First-principles data

compound, space group, method, volume [Å³ per atom]
MgAs2O6, P-31m, r2SCAN+rVV10, 9.9
CuGaAl2O5, C2/m, DFT (r2SCAN), 10.1
Sc2GaTiO5, P2/c, r2SCAN+U, 12.9
In4Bi3Sb, P4mm, r2SCAN+rVV10, 30.1
YCu3Sb3, P4/nmm, r2SCAN+rVV10, 19.9
C14 NbFe2, -, DFT (r2SCAN), 13.7
ZrCo3Ge3, Cmmm, DFT (r2SCAN), 13.6
CsRb3KBaMg8Ga8(NO)F48·2H2O, P1, DFT (r2SCAN), 13.8
La3Th4Ga3, P21/m, DFT (r2SCAN), 29.6
Hf8CoPd9Sn8, F-43m, DFT (r2SCAN), 19.9
Ba2PdTeO6, I4/m, DFT (r2SCAN), 14.5
Li2Mn2GaTe5, P1, DFT (r2SCAN), 30.5
ScGa3N4, Pmn21, DFT (r2SCAN), 12.1
BiSc3O6, P21/c, r2SCAN+rVV10, 12.6
Al2SeF4, P21, r2SCAN+rVV10, 15.4
MgZnBeS3, P21, r2SCAN+rVV10, 18.5